Formula & Symmetry & System & Theory & Result \\
\hline
K2PdI4 & P4/mmm & - & DFT (PBEsol) & density 4.02 g/cm³ \\
Li2ZrN2 & #164 & - & DFT (r2SCAN) & density 4.38 g/cm³; cohesive energy 5.00 eV/atom \\
Ti6BeAs2 & #189 & - & DFT (r2SCAN) & density 5.36 g/cm³; cohesive energy 4.90 eV/atom; states at Fermi level 0.503 per eV per atom \\
LaRe2Ni9 & #166 & spin polarisation off & DFT (r2SCAN) & density 11.37 g/cm³; cohesive energy 5.07 eV/atom; states at Fermi level 0.995 per eV per atom \\
La2Ru2Br & #187 & - & r2SCAN+rVV10 & density 6.85 g/cm³; energy above competing phases 25 meV/atom; cohesive energy 5.45 eV/atom; states at Fermi level 0.47 per eV per atom \\
Li5Ca3MnN6 & #146 & - & DFT (r2SCAN) & density 2.78 g/cm³; energy above competing phases 50 meV/atom; cohesive energy 3.81 eV/atom \\
La2MgReO6 & #148 & - & DFT (r2SCAN) & density 7.75 g/cm³; energy above competing phases 69 meV/atom; cohesive energy 6.40 eV/atom \\
ZnMnO2 & #33 & - & DFT (r2SCAN) & density 5.10 g/cm³; energy above competing phases 13 meV/atom; cohesive energy 4.35 eV/atom \\
CsFeZrSe3 & #63 & - & r2SCAN+rVV10 & density 5.37 g/cm³; cohesive energy 4.57 eV/atom; states at Fermi level 0.223 per eV per atom \\
U2OSe2 & #62 & - & r2SCAN+rVV10 & density 9.31 g/cm³; energy above competing phases 55 meV/atom; cohesive energy 6.26 eV/atom; states at Fermi level 0.05 per eV per atom \\
GeNCl & #29 & - & rev-vdW-DF2 & density 3.40 g/cm³; energy above competing phases 8 meV/atom \\
K6AsI3 & #163 & - & DFT (PBE) & density 2.04 g/cm³; cohesive energy 2.17 eV/atom \\
Ac2V2O3Te2 & I4/mmm & - & DFT (r2SCAN) & density 7.73 g/cm³; energy above competing phases 53 meV/atom; cohesive energy 5.68 eV/atom \\
RbKSiF6 & #129 & - & DFT (r2SCAN) & density 3.19 g/cm³; energy above competing phases 2 meV/atom; cohesive energy 4.70 eV/atom \\
Li2AlCrO4 & #10 & - & r2SCAN+U & density 3.88 g/cm³; energy above competing phases 6 meV/atom \\
Ca2YF7 & #15 & - & DFT (r2SCAN) & density 3.94 g/cm³; energy above competing phases 57 meV/atom; cohesive energy 5.73 eV/atom \\